Computed values

When orthorhombic CsInBiSb3 in Pnma is calculated with r2SCAN+rVV10, the density is 5.91 g/cm³, the energy above competing phases is 16 meV/atom and the cohesive energy is 2.69 eV/atom. We ran r²SCAN on monoclinic Ba2BiIrO6 in C2/m and found that its density is 8.38 g/cm³, its energy above competing phases is 21 meV/atom and its cohesive energy is 4.96 eV/atom.